DFT results

We ran OFR2 on MoTi in Pmmn and found that its average DOS within approximately ±0.2 eV of the Fermi level is 0.947 states/eV per atom. We ran HSE06 on Ir2LaB2C (100) in I4/mmm (7.7 Å thin film) and found that its average DOS within approximately ±0.2 eV of the Fermi level is 0.254 states/eV per atom. When Ga2FeY8 (110) in C2/m (9.5 Å thin film) is calculated with LDA, the average DOS within approximately ±0.2 eV of the Fermi level is 1.285 states/eV per atom. We ran r2SCAN on the (11-20) facet of In (indium) in P63/m (8.8 Å thin film) (remark: doubtful) and found that its average DOS within approximately ±0.2 eV of the Fermi level is 0.435 states/eV per atom. We ran r2SCAN on Ni2PdFeMn2 (110) in P4mm (3.9 Å thin film) and found that its average DOS within approximately ±0.2 eV of the Fermi level is 0.641 states/eV per atom and its highest spin magnetic moment among all atomic sites is 4.229 μB. We ran PBEsol on a (11-20) film of BaAgSi (about 11 Å thick (on the ordered crystal's own axes), with Cu for the outermost Ag) and found that its average DOS within approximately ±0.2 eV of the Fermi level is 0.801 states/eV per atom. When a (100) film of CaCuP2 (about 10 Å thick (on the ordered crystal's own axes)) is calculated with PBEsol (remark: doubtful), the average DOS within approximately ±0.2 eV of the Fermi level is 0.346 states/eV per atom. We ran PBEsol on PdCeP (11-20) in P63/mmc (6.2 Å thin film) and found that its average DOS within approximately ±0.2 eV of the Fermi level is 2.793 states/eV per atom, its spin polarization ratio near the Fermi energy is 81.52 % and its highest spin magnetic moment among all atomic sites is 0.777 μB. When Cu4Pt5 in I4/mmm is calculated with r2SCAN+D3(BJ)-ATM, the average DOS within approximately ±0.2 eV of the Fermi level is 0.837 states/eV per atom. When Sn2Co2Ca in I4/mmm is calculated with PBEsol, the average DOS within approximately ±0.2 eV of the Fermi level is 0.609 states/eV per atom, the GH is 34.85 GPa, the Young's modulus (Voigt–Reuss–Hill average) is 92.28 GPa, the C11 is 124.2 GPa, the C12 is 62.93 GPa and the C13 is 68.67 GPa. When a film with its surfaces parallel to the (11-20) planes of AlGa2Ni2 (roughly 8 angstroms thick, using the ordered phase's crystallographic axes) is calculated with r2SCAN, the average DOS within approximately ±0.2 eV of the Fermi level is 0.397 states/eV per atom. We ran rev-vdW-DF2+SOC on a sheet of PuOI in P4/nmm (1 layer) (remark: doubtful) and found that its average DOS within approximately ±0.2 eV of the Fermi level is 1.690 states/eV per atom. We ran MVS on Zr2ScMg (110) in P4mm (4.5 Å thin film) and found that its average DOS within approximately ±0.2 eV of the Fermi level is 1.058 states/eV per atom. When LaBaSi2 (100) in Cmcm (11.4 Å thin film) is calculated with HSE06, the average DOS within approximately ±0.2 eV of the Fermi level is 0.522 states/eV per atom. We ran v2-sregTM on a film with its surfaces parallel to the (100) planes of FeHf4 (thickness ~12 Å, Zr replacing the outermost Hf atoms) and found that its average DOS within approximately ±0.2 eV of the Fermi level is 1.007 states/eV per atom. When Pt2Rh4Sc2B (101) in I4/mmm (18.4 Å thin film) is calculated with r2SCAN+SOC, the average DOS within approximately ±0.2 eV of the Fermi level is 0.852 states/eV per atom. We ran HSE06 on the (100) surface of WFePt2 in I4/mmm (3.8 Å film) and found that its average DOS within approximately ±0.2 eV of the Fermi level is 0.363 states/eV per atom, its spin polarization ratio near the Fermi energy is -0.86 % and its highest spin magnetic moment among all atomic sites is 3.389 μB. We ran HSE06 on Co8Fe (100) in I4/mmm (3.7 Å thin film) (remark: doubtful: the run may have ended in a false, metastable or unconverged electronic or spin state) and found that its average DOS within approximately ±0.2 eV of the Fermi level is 0.190 states/eV per atom, its spin polarization ratio near the Fermi energy is -10.57 % and its highest spin magnetic moment among all atomic sites is 3.159 μB. When SnIrBaGe (100) in P4/nmm (10.5 Å thin film) is calculated with r2SCAN, the average DOS within approximately ±0.2 eV of the Fermi level is 0.422 states/eV per atom. We ran vdW-DF3-opt2 on InPt2Sr2 (100) in C2/c (19.9 Å thin film) and found that its average DOS within approximately ±0.2 eV of the Fermi level is 0.475 states/eV per atom. We ran r2SCAN+D3(BJ)-ATM on PdV4 in Fmmm and found that its average DOS within approximately ±0.2 eV of the Fermi level is 1.166 states/eV per atom. When the (010) surface of FeCo5 in Cmmm (10.5 Å film) is calculated with PBEsol, the average DOS within approximately ±0.2 eV of the Fermi level is 1.214 states/eV per atom, the spin polarization ratio near the Fermi energy is -65.75 % and the highest spin magnetic moment among all atomic sites is 2.497 μB. When Ag3IrY4 (110) in P4/mmm (4.9 Å thin film) is calculated with PBEsol, the average DOS within approximately ±0.2 eV of the Fermi level is 0.795 states/eV per atom. When the (010) surface of Pd4CuSn in C2/m (12.9 Å film) is calculated with AM05 (remark: doubtful), the average DOS within approximately ±0.2 eV of the Fermi level is 0.419 states/eV per atom.